Calculated properties

According to ωB97M-V/C-PCM//B3LYP-D4, the aqueous-phase reaction between SiF(SiH$_{3}$)$_{3}$ and H$_{2}$O forming SiF(OH)(SiH$_{3}$)$_{2}$ and SiH$_{4}$ (undissociated molecules at 1 mol/L in pure water, no explicit solvent) (remark: checked against only a few measurements) has a Gibbs energy of reaction at 25 °C of -106.1 kJ/mol. At the HSE06 ΔSCF on r²SCAN geometries level, an O atom (neighbours In at 2.16 Å (which has 5 O), In at 2.19 Å (5 O), In at 2.24 Å (5 O); 2.52 Å from the defect) at an O vacancy holding one H (charge -1; as H on metal; the missing O was bonded to 3 In; nearest metals In at 1.4 Å, In at 1.9 Å, In at 2.3 Å, In at 3.1 Å and In at 3.8 Å) in a-In$_{2}$O$_{3}$ (remark: not checked against measurements; a learned potential made the glass; metals trap two of the electrons, and in HSE06 such forms are almost never as stable as charge +1; without the cell's charged background, about 0.2 eV higher per unit of positive charge) shows a core-level O 1s binding-energy shift (relative to its element's mean in the defect-free film) of -1.25 eV. At the transition-state theory on r²SCAN+rVV10 level, the reaction HfCp(NMe2)3 → C11H22HfN3* + H* (by C-H scission; HfCp(NMe2)3 = (cyclopentadienyl)tris(dimethylamido)hafnium) at a full inhibitor layer of acetylacetone (enol) (bound by Hacac → C5H7O2* + ½ H2; 2.5 per nm²) on clean (0001) surface of ruthenium (1.57 nm² cell, gas at 10 Pa) (remark: not checked against measurements; the inhibitors move aside, over an unknown barrier; with estimated vibrations) shows a log10 of the prefactor of the reaction from the adsorbed state in s⁻¹ (250 °C) of 8.4 and a log10 of the rate constant of the reaction from the adsorbed state in s⁻¹ (250 °C) of -4.8. At the r²SCAN level, an O atom (bonded to 2 In, 1 Ga and 1 Zn; 3.25 Å from the defect) at an O vacancy holding two H (charge +2; as one H on metal and a hydroxyl; the missing O was bonded to 2 In and 1 Ga; nearest metals Ga at 1.8 Å, In at 2.1 Å, In at 3.0 Å, Ga at 3.7 Å and Ga at 3.7 Å) in a-InGaZnO$_{4}$ (remark: such values missed their lab check; a learned potential made the glass) shows a quadrupole coupling C_Q of ¹⁷O of -3.72 MHz and a field-gradient asymmetry η of 0.77. At the HSE level, charge-compensated Gd/Si co-doped polar orthorhombic ZrO$_{2}$ (Pca2_1) with Gd on 12.5% and Si on 6.25% of cation sites and vacancies on 3.12% of O sites (stress-free, one quasi-random Zr26Gd4Si2O62 cell) (remark: not checked against measurements; the polar phase is strongly distorted) shows a mean optical permittivity of 4.44. According to r²SCAN with HSE06 band edges + a polaron self-interaction correction, Ba on Si's site in α-Si3N4 in P31c (on the 6c site with 4 N neighbours at a mean 1.74 Å) (remark: a charge may not be stable; the host's gap may be too narrow) has a transition level above valence band (-1/-2) of 3.19 eV and a transition level below conduction band (-1/-2) of 2.95 eV. At the CCSD(T)//ωB97X-D3(BJ) level, the gas-phase electron-impact dissociative ionization BiF + e⁻ → F⁺ + Bi + 2e⁻ (remark: not checked against measurements) shows a thermochemical threshold energy at 0 K of 21.18 eV. At the rev-vdW-DF2 level, the surface reaction Mo(OH)N(ads) + H(ads) → MoN(ads) + H$_{2}$O(ads) on Mo/N-terminated β-Mo$_{2}$N(001) (remark: this method puts whole depositions too far uphill) shows a reaction energy (each species adsorbed separately) of 1.59 eV. At the PBEsol on HSE06 geometries level, interstitial Hf (charge +2; 1.0 Å into the amorphous SiO2 from the interface; nearest its centre are Hf at 0.0 Å, O at 2.0 Å and O at 2.0 Å) in a stack of monoclinic HfO2(001) on amorphous SiO2 (remark: atoms' shifts narrowly missed their lab check; one small model of the interface; includes a wider rearrangement of the stack; atoms move off their sites) shows an initial-state O 1s binding-energy shift caused by the defect (one atom 2.0 Å from the defect's centre, the 3rd highest in value of 3 sorts there) of 0.19 eV, an initial-state O 1s binding-energy shift caused by the defect (one atom 2.0 Å from the defect's centre, the 2nd highest in value of 3 sorts there) of 0.34 eV, an initial-state O 1s binding-energy shift caused by the defect (one atom 2.0 Å from the defect's centre, the highest in value of 3 sorts there) of 0.67 eV, an initial-state O 1s binding-energy shift caused by the defect (one atom 2.1 Å from the defect's centre) of 0.29 eV, an initial-state O 1s binding-energy shift caused by the defect (one atom 2.2 Å from the defect's centre) of 1.33 eV and an initial-state O 1s binding-energy shift caused by the defect (one atom 2.6 Å from the defect's centre) of 1.89 eV. According to ωB97X-D3(BJ), the transition state for gas-phase ligand exchange between Rh(CH$_{2}$CHCH$_{2}$)$_{3}$ and Al(C$_{2}$H$_{5}$)$_{3}$ to give Rh(CH$_{2}$CHCH$_{2}$)$_{2}$(C$_{2}$H$_{5}$) and Al(CH$_{2}$CHCH$_{2}$)(C$_{2}$H$_{5}$)$_{2}$ (singlet path, step 1 of 2) has a magnitude of the imaginary frequency of 469 cm-1 and a total Hirshfeld charge on the first reactant's atoms of 0.17 e. According to r²SCAN, an O atom (bonded to 2 In and 2 Ga; 3.83 Å from the defect) at an O vacancy (charge 0; the missing O was bonded to 1 In and 2 Ga; nearest metals Ga at 2.0 Å, In at 2.0 Å, Ga at 2.7 Å, Ga at 3.2 Å and In at 3.5 Å) in amorphous In-Ga-O with In:Ga = 3:1 (remark: such values missed their lab check; a learned potential made the glass) has a quadrupole coupling C_Q of ¹⁷O of -1.92 MHz and a field-gradient asymmetry η of 0.23. At the DD-PBE0 level, interstitial O in amorphous In-Ga oxide (In:Ga = 1:2) (at a site where it rests at charge 0 as a peroxide ion, with O bonded to Ga at 1.93 Å, In at 2.58 Å, and O bonded to In at 2.09 Å, In at 2.22 Å, Fermi level at the conduction band minimum, against ½O2) (remark: a learned potential made the glass; not checked against measurements, and a related check on crystals missed; one site in one model) shows a formation energy (charge 0) of 0.77 eV and a formation energy (charge -2) of -2.15 eV. At the ωB97M-V//r²SCAN+rVV10 level, the ligand transfer F* + TiCl4 → Cl* + TiFCl3, which hands Cl to a top Zn atom (originally bonded to 4 F and 1 O) on fluorinated w-ZnO(10-10) (11.9 F/nm²) (1.34 nm² cell) (remark: not checked against measurements; includes a rearrangement after desorption; the surface is metastable, as it has a lower form) shows a desorption energy of the gaseous product of -0.10 eV. According to r²SCAN, wurtzite Al$_{0.67}$Sc$_{0.33}$N with 8.33% Y on the cation sublattice ((0001) film at +1% biaxial strain, one quasi-random Al28Sc16Y4N48 cell, uniform polarization reversal through the layered hexagonal structure) (remark: the same calculation in r2SCAN+rVV10 missed its lab check; real films switch at far lower fields) has an intrinsic coercive field from the path's steepest slope (forward) of 18.3 MV/cm and an intrinsic coercive field from the path's steepest slope (backward) of 18.5 MV/cm. According to B3LYP-D4/C-PCM with no outer waters, aqueous [Cu(CH2N5)2]⁻ (linear, singlet, ligand bound by 2 ring N; ligand, in any protonation state: 5-aminotetrazolate) has a N-H bond length of the most positive H of 1.017 Å, a zero-point energy of 277.6 kJ/mol and a coordination number of Cu of 2. At the r²SCAN+rVV10 level, the (0001) surface of AlN, three quarters of its topmost aluminum atoms capped by NH$_{2}$ and the remainder by NH$_{3}$, after exchanging 9.0 NH$_{2}$ per square nanometer for chlorine (1.00 nm² cell) (remark: the polar slab has an unscreened field) shows a number of broken back bonds in the cell of 0.0.